{"compound": "[MoO(C₃H₂O₄)(H₂O)₃] (solvent: water)", "system": "distorted octahedral, singlet, ligand bound by 2 carboxyl O; ligand, in any protonation state: malonate", "method": "B3LYP-D4/C-PCM with no outer waters", "bond length from Mo to the ligand's carboxyl O [Å]": 2.070, "bond length from Mo to oxo [Å]": 1.680, "shortest bond length from Mo to water [Å]": 2.146, "longest bond length from Mo to water [Å]": 2.398}